Computed values

We ran r2SCAN+D4 on CdHg2S2Se [R3m] (-0.75% biaxial strain in the (0001) plane) and found that its strain energy is 0.930 meV/atom and its mean biaxial stress (tension positive) is -0.682 GPa.
We ran GFN1-xTB (tight binding) on Pb$_4$HgTe$_5$ [I4/mmm] (+2% isotropic strain within the (001) plane) and found that its strain energy is 18.96 meV/atom and its mean biaxial stress (tension positive) is 4.916 GPa.
When a two-dimensional crystal of ZrSe$_3$ (biaxial in-plane strain ε = +4.8%) is calculated with PET-OMat-S (machine-learned potential), the strain energy is 33.30 meV/atom and the average in-plane stress σ$_{2D}$ (+ tensile, − compressive) is 3.875 N/m.
We ran MACE-MPA-0 (machine-learned potential) on Ti2Cu3 [Cmcm] (+1.5% shear strain between [001] and [100]) and found that its strain energy is 0.595 meV/atom and its shear stress component is 0.909 GPa.
When K2NiF4-type Ba$_2$ZrO$_4$ (shear strain of +3% between the [001] and [100] directions) is calculated with rigid-ion Morse (force field), the strain energy is 1.419 meV/atom and the shear stress component is 0.890 GPa.
We ran MACE-MPA-0 (machine-learned potential) on In$_7$NAs$_6$ [R3m] (-1.6% isotropic strain within the (0001) plane) and found that its strain energy is 4.854 meV/atom and its mean biaxial stress (tension positive) is -1.791 GPa.
We ran r²SCAN on PbGeSi4N8 [I-4] (+4.5% shear strain between [100] and [001]) and found that its strain energy is 10.56 meV/atom and its shear stress component is 6.906 GPa.
When HfSn2TiS8 [C2/m] (+3.6% biaxial strain in the (001) plane, other dimensions held) is calculated with GGA-PBEsol, the strain energy is 16.04 meV/atom and the mean biaxial stress (tension positive) is 3.111 GPa.
We ran r²SCAN on Ca4Sn2S3O5 [Pm] (+1% biaxial strain in the (001) plane) and found that its strain energy is 1.461 meV/atom and its mean biaxial stress (tension positive) is 1.504 GPa.
When CaTiF$_6$ [Fm$\bar{3}$m] (-1% isotropic strain within the (001) plane) is calculated with GGA-PBEsol, the strain energy is 1.986 meV/atom and the mean biaxial stress (tension positive) is -1.864 GPa.
We ran GGA-PBEsol on β-HgS (-1.2% uniaxial deformation along [111]) and found that its strain energy is 0.746 meV/atom and its uniaxial stress (tension positive) is -0.763 GPa.
We ran r²SCAN on Hf2Ti2MoIr3 [I-4m2] (+1% biaxial strain in the (001) plane, other dimensions held) (remark: doubtful) and found that its strain energy is 4.690 meV/atom.